Q: What does rVV10 give for a two-dimensional (2D) nanosheet of AgHS (#39) (N = 4 layers)?
A: The electron band mass is 0.43 m₀.

Q: What does vdW-DF2 give for Al₂BaS₄ (#66)?
A: The electron band mass is 0.36 m₀.

Q: What does TASK give for BrMgSbSe₂ (#12) (remark: doubtful)?
A: The electron band mass is 0.41 m₀.

Task: estimate the GGA-PBEsol result for GeO₄Zr (#141).
Answer: electron band mass 0.57 m₀

Q: What does GGA-PBEsol give for O₃SnZn (#62)?
A: The electron band mass is 0.17 m₀.

Q: What does r²SCAN give for Cd₄Mg₂S₄SeTe (#8)?
A: The electron band mass is 0.18 m₀.

Task: estimate the GGA-PBEsol result for Cs₄O₄Rh (#87) (remark: not the ground state; doubtful: the gap is so narrow that the bands may be inverted).
Answer: electron band mass 2.75 m₀

Q: What does rVV10 give for a two-dimensional (2D) nanosheet of S₂SnZn (#8) (1-layer-thick film)?
A: The electron band mass is 0.36 m₀.

Q: What does rev-vdW-DF2 give for InGaTeS (Pm) (remark: doubtful: the gap is so narrow that the bands may be inverted)?
A: The electron band mass is 0.16 m₀.

Task: estimate the GGA-PBEsol result for Fr5BrClI3 (Cm).
Answer: electron band mass 0.31 m₀

Task: estimate the GGA-PBEsol result for Br₆Cs₂IrLi (#164).
Answer: electron band mass 1.08 m₀

Task: estimate the GGA-PBEsol result for MgO₃V (#63).
Answer: electron band mass 2.15 m₀